Computed values

[r2SCAN meta-GGA] Ag self-diffusion along the Σ11 (113)[1-10] symmetric tilt grain boundary in fcc Ag (remark: this method missed its lab check): vacancy migration barrier along [1-10] (Ag vacancy) = 0.19 eV, vacancy migration barrier along [33-2] (Ag vacancy) = 0.56 eV, activation energy for Ag self-interstitial migration along [1-10] = 0.35 eV